First-principles data

Task: estimate the r2SCAN+U+rVV10 result for Mn13As12O38H14 in P-1, #2.
Answer: density 3.35 g/cm³ and energy above competing phases 7 meV/atom

Q: What does DFT (r2SCAN) give for GeS in P42/mnm?
A: The density is 4.17 g/cm³ and the cohesive energy is 3.57 eV/atom.
In the lab, GeS (Pnma) shows a cohesive energy of 715 kJ/mol (heats of formation). In the lab, GeS (amorphous) shows a density of 3.31 g/cm³.

Task: estimate the hybrid DFT (HSE06) result for Ag3SiO4 in R3c.
Answer: density 6.47 g/cm³ and energy above competing phases 113 meV/atom

Q: What does DFT (LDA) give for molybdenum monocarbide in I4_1md, #109?
A: The density is 8.96 g/cm³, the energy above competing phases is 21 meV/atom and the states at Fermi level is 0.19 per eV per atom.
Experiment gives MoC (hexagonal) a density of 8.78 g/cm³.

Q: What does DFT (r2SCAN) give for Zn2CdMgS4 in I-42m, #121?
A: The density is 3.80 g/cm³, the energy above competing phases is 23 meV/atom and the cohesive energy is 3.27 eV/atom.

Task: estimate the DFT (r2SCAN) result for Ir2CoMo in Cmcm, #63.
Answer: density 16.43 g/cm³, energy above competing phases 33 meV/atom, cohesive energy 6.39 eV/atom and states at Fermi level 0.52 per eV per atom

Q: What does r2SCAN+U give for Ag8Mn7ThF48 in P1?
A: The density is 4.71 g/cm³ and the energy above competing phases is 22 meV/atom.

Q: What does r2SCAN+U give for layered LiFeO2 in R-3m?
A: The density is 4.30 g/cm³ and the energy above competing phases is 27 meV/atom.
In the lab, LiFeO2 (cubic, Fm-3m) shows a density of 4.368 g/cm³ (single crystal).

Q: What does DFT (r2SCAN) give for BeNdSiBN4 in P31c, #159?
A: The density is 4.74 g/cm³ and the energy above competing phases is 50 meV/atom.

Task: estimate the DFT (r2SCAN) result for GaIrRuTi in F-43m, #216.
Answer: density 12.19 g/cm³, energy above competing phases -106 meV/atom and cohesive energy 6.12 eV/atom

Q: What does DFT (r2SCAN) give for SnNi2Y5 in I4/mcm, #140?
A: The density is 5.73 g/cm³, the energy above competing phases is 34 meV/atom, the cohesive energy is 4.60 eV/atom and the states at Fermi level is 0.91 per eV per atom.

Task: estimate the DFT (r2SCAN) result for NaGaTe2 in I4/mcm.
Answer: density 4.96 g/cm³, energy above competing phases 8 meV/atom and cohesive energy 2.83 eV/atom

Q: What does DFT (r2SCAN) give for NbIr in P4/mmm?
A: The density is 14.95 g/cm³, the energy above competing phases is -2 meV/atom, the cohesive energy is 7.34 eV/atom and the states at Fermi level is 0.77 per eV per atom.
As measured, it has a density of 15.2 g/cm³ (L1_0).

Task: estimate the DFT (r2SCAN) result for Tl2Hf2N in P-3m1, #164.
Answer: density 13.58 g/cm³, cohesive energy 4.95 eV/atom and states at Fermi level 0.646 per eV per atom

Q: What does r2SCAN+rVV10 give for AgS2 in Pnnm, #58?
A: The density is 4.81 g/cm³, the energy above competing phases is 5 meV/atom, the cohesive energy is 3.19 eV/atom and the states at Fermi level is 0.41 per eV per atom.

Q: What does DFT (r2SCAN) give for Rb14Si4Te3F24 in R3, #146?
A: The density is 3.36 g/cm³, the energy above competing phases is 0 meV/atom and the cohesive energy is 4.25 eV/atom.

Q: What does r2SCAN+rVV10 give for stannite ZnCu2GeTe4?
A: The density is 6.00 g/cm³, the energy above competing phases is 13 meV/atom and the cohesive energy is 3.19 eV/atom.
Experimentally, ZnCu2GeTe4 (I-42m) has a density of 6.067 g/cm³ (stannite, 300 K, X-ray).

Q: What does r2SCAN+rVV10 give for LuTe3 in P21?
A: The density is 6.94 g/cm³, the energy above competing phases is 109 meV/atom, the cohesive energy is 3.88 eV/atom and the states at Fermi level is 0.39 per eV per atom.

Task: estimate the DFT (r2SCAN) result for germanium nitride in P6_3/m, #176.
Answer: density 5.08 g/cm³, energy above competing phases 50 meV/atom and cohesive energy 4.51 eV/atom
When Ge3N4 (hexagonal) is measured, the density is 5.25 g/cm³ (powder, 298 K).

Task: estimate the DFT (r2SCAN) result for Sc2PaCsAs2Te2 in R-3m, #166.
Answer: density 6.23 g/cm³, energy above competing phases 52 meV/atom, cohesive energy 4.56 eV/atom and states at Fermi level 0.34 per eV per atom

Q: What does DFT (LDA) give for AlCu4Sc in F-43m, #216?
A: The density is 6.95 g/cm³ and the states at Fermi level is 0.16 per eV per atom.

Task: estimate the r2SCAN+rVV10 result for Ta15NbW16O87Te in R3m.
Answer: density 6.43 g/cm³, energy above competing phases 76 meV/atom and cohesive energy 6.88 eV/atom

Task: estimate the DFT (r2SCAN) result for Ta2InBa4TlO12 in P4/m, #83.
Answer: density 8.07 g/cm³, energy above competing phases 3 meV/atom and cohesive energy 5.93 eV/atom

Q: What does DFT (r2SCAN) give for Ti5N4 in P-1?
A: The density is 5.19 g/cm³, the energy above competing phases is 1 meV/atom, the cohesive energy is 6.55 eV/atom and the states at Fermi level is 0.43 per eV per atom.